{"formula": "(001) Ag8Al surface", "sg": "I4/mmm, No. 139", "case": "8.1 Å thick", "xc": "DFT (r2SCAN)", "surface energy [J/m2]": 1.07}
{"formula": "(100) Mg2Ag2In surface", "sg": "P4/mbm, No. 127", "case": "3.8 Å thick", "xc": "mBEEF", "WF [eV]": 3.95}
{"formula": "W7Ni6", "sg": "R-3m", "case": "(10-11) surface, 8.1 Å film", "xc": "vdW-DF3-opt1", "WF [eV]": 4.80}
{"formula": "Zn4SiGe3O12", "sg": "P-1, No. 2", "xc": "DFT (PBEsol)", "calculated bandgap [eV]": 2.26}
{"formula": "vacancy-ordered double perovskite K2TiCl6", "sg": "Fm-3m", "case": "(111) surface, 5.6 Å film", "xc": "HISS", "EA [eV]": 4.05}
{"formula": "Ta3Nb4C2N5", "sg": "P3m1, No. 156", "xc": "DFT (PBEsol)", "DOS near EF (about ±0.4 eV) [states/eV per atom]": 0.366}
{"formula": "BaRh3Ge2", "sg": "P6/mmm, No. 191", "xc": "rev-vdW-DF2", "DOS near EF (about ±0.4 eV) [states/eV per atom]": 0.370}
{"formula": "AcScO3", "sg": "R-3c, No. 167", "case": "neutral vacancy on the actinium sublattice (V_Ac), 40-atom cell, chemical potentials of the pure elements", "xc": "DFT (PBEsol)", "ΔEf [eV]": 12.10}
{"formula": "sinoite (Si2N2O)", "case": "ruthenium substituting for silicon (Ru_Si), 6.25% Ru doping", "xc": "hybrid DFT (HSE06)", "calculated largest eigenvalue gap in the neighborhood of the Fermi level [eV]": 2.869, "calculated gap between the highest occupied and lowest unoccupied levels [eV]": 2.869}
{"formula": "La2PtAs2", "sg": "P63/mmc, No. 194", "xc": "DFT (PBEsol)", "C33 [GPa]": 120.4, "C44 [GPa]": 50.21, "ν (Hill average)": 0.309, "polycrystalline longitudinal sound velocity [km s⁻¹]": 4.218, "shear sound speed (polycrystalline) [km s⁻¹]": 2.218, "θD from the mean sound velocity [K]": 253.9}
{"formula": "(11-20) SrCu2Se2 surface", "sg": "P-3m1, No. 164", "case": "8.2 Å thick", "xc": "hybrid DFT (HSE06)", "calculated Eg^dir [eV]": 1.866}
{"formula": "Yb3Ag2HgGe3", "sg": "Amm2, No. 38", "xc": "DFT (r2SCAN)", "density [g/cm³]": 10.09, "average nearest-neighbour interatomic distance [Å]": 2.814, "unit cell dimension c [Å]": 7.196, "mean Ag–neighbor distance (12 nearest neighbors) [Å]": 3.088, "mean Hg–neighbor distance (12 nearest neighbors) [Å]": 3.113}
{"formula": "Pd4AlGaS6", "sg": "P1, No. 1", "xc": "WC", "DOS near EF (about ±0.4 eV) [states/eV per atom]": 0.324}
{"formula": "Ru2AlGa3", "sg": "C2", "xc": "HSE03", "remark": "doubtful: it includes the strain energy of another functional's geometry", "mixing energy relative to RuAl2 and RuGa2 in the Fddd structure [meV atom⁻¹]": -5.301}
{"formula": "Fe2IrRh3Pt3", "sg": "Cm, No. 8", "xc": "hybrid DFT (HSE06)", "remark": "not the ground state; doubtful", "V/N [Å³ per atom]": 14.1}
{"formula": "Li8TeSe3O16", "sg": "P2", "case": "neutral Li vacancy (site 3 of 5), 28-atom cell", "xc": "PBEsol+SOC", "M_tot per cell [μ_B]": 1, "magnitude of the largest atomic orbital magnetic moment [μ_B]": 0.001}
{"formula": "Si3C4", "sg": "Imm2, No. 44", "xc": "hybrid DFT (HSE06)", "DOS near EF (about ±0.4 eV) [states/eV per atom]": 0.093}
{"formula": "Rb6BiAsS8", "sg": "P-43m, No. 215", "xc": "MACE-MPA-0+D3(BJ) (machine-learned potential)", "remark": "doubtful: the cell and its end members may not have kept one structure", "mixing energy relative to Rb3BiS4 and Rb3AsS4 in the I-43m structure [meV atom⁻¹]": -4.595}
{"formula": "Zr3CAs", "sg": "Cmcm, No. 63", "xc": "r²SCAN+rVV10", "E_form [eV/atom]": -1.15}
{"formula": "LaGa2Al4", "sg": "Cmmm, No. 65", "xc": "DFT (r2SCAN)", "DOS near EF (about ±0.2 eV) [states/eV per atom]": 0.503}
{"formula": "ordered PdGe0.5Si0.5", "sg": "P21, No. 4", "xc": "HSE03", "calculated bandgap [eV]": 0.00}
{"formula": "Ti3CN2", "sg": "P21/m, No. 11", "case": "germanium substituting for carbon (Ge_C), site fraction 1/4", "xc": "DFT (PBEsol)", "substitutional energy [eV]": 4.50}
{"formula": "La2Al2Se", "sg": "R-3m, No. 166", "xc": "hybrid DFT (HSE06)", "calculated bandgap [eV]": 0.00}
{"formula": "Pd2NiSn4", "sg": "R-3m, No. 166", "xc": "DFT (r2SCAN)", "E_form [eV/atom]": -0.32}
{"formula": "ordered W0.75Mo0.25", "sg": "I4/mmm, No. 139", "case": "neutral vacancy on the tungsten sublattice (V_W) (site 1 of 3), tungsten-rich, 32 atoms/cell", "xc": "DFT (PBEsol)", "ΔEf [eV]": 3.49}
{"formula": "MgCdSn4O6", "sg": "Cm", "case": "neutral O vacancy (next to 1 Mg and 3 Sn), 36-atom cell, from the pure elements", "xc": "MS-PBEl", "remark": "doubtful: it includes the strain energy of another functional's geometry", "ΔEf [eV]": 4.10}
{"formula": "W3MoSe4Te4", "sg": "P-6m2", "case": "neutral Mo-on-W antisite (next to 3 Se and 3 Te), 48-atom cell, from the pure elements", "xc": "r²SCAN+rVV10", "ΔEf [eV]": -0.58}
{"formula": "La2Ni3Ga2", "sg": "P21/m, No. 11", "case": "indium substituting for gallium (In_Ga), site fraction 1/8", "xc": "DFT (r2SCAN)", "substitutional energy [eV]": 0.44}
{"formula": "KRbAg2O4", "sg": "Amm2, No. 38", "xc": "AM05", "mixing energy relative to RbAgO2 and KAgO2 in the Cmcm structure [meV atom⁻¹]": 4.314}
{"formula": "Y2Cu6Al", "sg": "P-3m1, No. 164", "case": "scandium substituting for yttrium (Sc_Y), site fraction 1/6", "xc": "hybrid DFT (HSE06)", "DOS near EF (about ±0.4 eV) [states/eV per atom]": 0.385}
{"formula": "Cu2ZnSiSTe3", "sg": "Cm, No. 8", "xc": "GW (G0W0@r²SCAN)", "calculated largest eigenvalue gap in the neighborhood of the Fermi level [eV]": 0.803, "calculated gap between the highest occupied and lowest unoccupied levels [eV]": 0.803}
{"formula": "(10-11) Pd3Zn2Al2 surface", "sg": "R-3m, No. 166", "case": "10.8 Å thick", "xc": "DFT-LDA", "WF [eV]": 4.10}